{"formula": "RhClI₂", "case": "Te-on-I substitution in a sheet, 1 out of 16", "xc": "HSE06", "length of lattice vector a [Å]": 6.728, "lattice parameter b [Å]": 11.16, "thickness d from the bottommost to the topmost atom [Å]": 3.083, "average nearest-neighbor distance at the 2-coordinate dopant site [Å]": 2.555, "relative change in area per atom [%]": -0.075}
{"formula": "chalcopyrite CGSe", "case": "Hf-on-Ga substitution, Hf doping level: 25%", "xc": "r2SCAN", "length of lattice vector a [Å]": 5.626, "lattice parameter c [Å]": 11.42, "average nearest-neighbor distance at the 4-coordinate dopant site [Å]": 2.543, "change in average atomic volume [%]": 3.472}
{"formula": "Ag4Cu", "sg": "Pmmm", "xc": "r2SCAN", "length of lattice vector a [Å]": 2.835, "lattice parameter b [Å]": 3.910, "lattice parameter c [Å]": 14.60, "volumetric mass density [g/cm³]": 10.16, "average nearest-neighbor distance ⟨dNN⟩ [Å]": 2.767, "minimum interatomic distance [Å]": 2.659}
{"formula": "MoPAs", "sg": "C2/m", "xc": "r2SCAN", "length of lattice vector a [Å]": 8.801, "lattice parameter b [Å]": 3.258, "lattice parameter c [Å]": 7.608}
{"formula": "pentatungsten trisilicide (W₅Si₃)", "sg": "C2/c", "case": "Cd-on-W substitution (6-fold site), 1 out of 20", "xc": "r2SCAN", "length of lattice vector a [Å]": 10.84, "lattice parameter b [Å]": 9.627, "lattice parameter c [Å]": 4.975, "average nearest-neighbor distance at the 6-coordinate dopant site [Å]": 2.610, "change in average atomic volume [%]": 0.909}
{"formula": "LaY₂Ir₇Cu₂", "sg": "C2/m", "case": "Ca-on-Y substitution, 1 out of 6", "xc": "r2SCAN", "length of lattice vector a [Å]": 9.226, "lattice parameter b [Å]": 5.327, "lattice parameter c [Å]": 8.973, "average nearest-neighbor distance at the 16-coordinate dopant site [Å]": 3.175, "change in average atomic volume [%]": -0.059}
{"formula": "CuHg₂AlS₄", "sg": "I-4", "case": "Au-on-Hg substitution (site 2 of 2), 1 out of 10", "xc": "r2SCAN", "length of lattice vector a [Å]": 5.648, "lattice parameter c [Å]": 10.87, "average nearest-neighbor distance at the 4-coordinate dopant site [Å]": 2.503, "change in average atomic volume [%]": -0.656}
{"formula": "Sr₄GeTeI₂", "sg": "P2/m", "xc": "r2SCAN", "length of lattice vector a [Å]": 8.302, "lattice parameter b [Å]": 4.745, "lattice parameter c [Å]": 8.367}
{"formula": "MgZn₆Se₅Te₂", "sg": "R3m", "case": "Au-on-Zn substitution (site 2 of 6), 1 out of 18", "xc": "r2SCAN", "length of lattice vector a [Å]": 4.110, "lattice parameter c [Å]": 71.60, "average nearest-neighbor distance at the 4-coordinate dopant site [Å]": 2.678, "change in average atomic volume [%]": 0.161}
{"formula": "Sn7Ge9", "sg": "Cm", "xc": "r2SCAN", "length of lattice vector a [Å]": 7.442, "lattice parameter b [Å]": 4.297, "lattice parameter c [Å]": 28.27}
{"formula": "La₂Au₂Al", "sg": "P4/mbm", "xc": "r2SCAN", "length of lattice vector a [Å]": 7.995, "lattice parameter c [Å]": 4.047, "volumetric mass density [g/cm³]": 8.971, "average nearest-neighbor distance ⟨dNN⟩ [Å]": 2.991, "minimum interatomic distance [Å]": 2.913}
{"formula": "Ta₃W₅", "sg": "P4/mmm", "xc": "r2SCAN", "length of lattice vector a [Å]": 3.202, "lattice parameter c [Å]": 12.93, "volumetric mass density [g/cm³]": 18.31, "average nearest-neighbor distance ⟨dNN⟩ [Å]": 2.758, "minimum interatomic distance [Å]": 2.729}
{"formula": "Ti₅Ta₂Pd", "sg": "Fmm2", "xc": "r2SCAN", "length of lattice vector a [Å]": 6.446, "lattice parameter b [Å]": 9.062, "lattice parameter c [Å]": 9.198}
{"formula": "Zr3SSe4Te", "sg": "P3m1", "case": "I substituting for S, 1 in 4", "xc": "r2SCAN+D3(BJ)", "length of lattice vector a [Å]": 3.802, "lattice parameter c [Å]": 19.00, "average nearest-neighbor distance at the 3-coordinate dopant site [Å]": 2.977, "change in average atomic volume [%]": 1.938}
{"formula": "Mn₂Pd₄InBi", "sg": "C2/m", "xc": "PBEsol", "length of lattice vector a [Å]": 7.825, "lattice parameter b [Å]": 4.516, "lattice parameter c [Å]": 7.896, "volumetric mass density [g/cm³]": 10.84, "average nearest-neighbor distance ⟨dNN⟩ [Å]": 2.703, "avg. distance from In to its 8 NNs [Å]": 2.738}
{"formula": "YScInN₃", "sg": "Pmmn", "xc": "HSE06", "length of lattice vector a [Å]": 3.305, "lattice parameter b [Å]": 4.715, "lattice parameter c [Å]": 9.845, "volumetric mass density [g/cm³]": 6.293, "average nearest-neighbor distance ⟨dNN⟩ [Å]": 2.299, "minimum interatomic distance [Å]": 2.227}
{"formula": "SrCo₂GeP", "sg": "I4mm", "xc": "r2SCAN", "length of lattice vector a [Å]": 3.773, "lattice parameter c [Å]": 12.04}
{"formula": "distrontium copper trioxide (Sr₂CuO₃)", "sg": "Immm", "case": "Sb-on-Cu substitution, 1 out of 5", "xc": "r2SCAN", "length of lattice vector a [Å]": 3.541, "lattice parameter b [Å]": 3.981, "lattice parameter c [Å]": 12.72, "average nearest-neighbor distance at the 4-coordinate dopant site [Å]": 2.049, "change in average atomic volume [%]": 3.328}
{"formula": "CdHg2ZnS4", "sg": "I-42m", "case": "Sb substituting for S, 1 in 16", "xc": "r2SCAN", "length of lattice vector a [Å]": 5.782, "lattice parameter c [Å]": 11.75, "average nearest-neighbor distance at the 4-coordinate dopant site [Å]": 2.681, "change in average atomic volume [%]": 2.000}
{"formula": "Cs₂PdTeO₆", "sg": "P-3m1", "xc": "r2SCAN", "length of lattice vector a [Å]": 6.442, "lattice parameter c [Å]": 5.350}
{"formula": "Ni3Fe2Pt", "sg": "P1", "xc": "r2SCAN", "length of lattice vector a [Å]": 3.608, "lattice parameter b [Å]": 4.460, "lattice parameter c [Å]": 5.167, "volumetric mass density [g/cm³]": 11.21, "average nearest-neighbor distance ⟨dNN⟩ [Å]": 2.495, "avg. distance from Pt to its 12 NNs [Å]": 2.587}
{"formula": "Ca2Ir4InGe3", "sg": "C222", "case": "Cu substituting for Ge (5-fold site), 1 in 9", "xc": "r2SCAN", "length of lattice vector a [Å]": 5.969, "lattice parameter b [Å]": 5.971, "lattice parameter c [Å]": 10.47, "average nearest-neighbor distance at the 5-coordinate dopant site [Å]": 2.519, "change in average atomic volume [%]": -0.095}
{"formula": "GdFeSi", "sg": "P4/nmm", "case": "Ga-on-Si substitution, 1 out of 8", "xc": "PBEsol", "length of lattice vector a [Å]": 4.014, "lattice parameter c [Å]": 6.535, "average nearest-neighbor distance at the 4-coordinate dopant site [Å]": 2.407, "change in average atomic volume [%]": 0.891}
{"formula": "AuAg₂In", "sg": "I4/mmm", "case": "Pb-on-Ag substitution, 1 out of 18", "xc": "r2SCAN", "length of lattice vector a [Å]": 4.118, "lattice parameter c [Å]": 8.849, "average nearest-neighbor distance at the 12-coordinate dopant site [Å]": 3.088, "change in average atomic volume [%]": 2.329}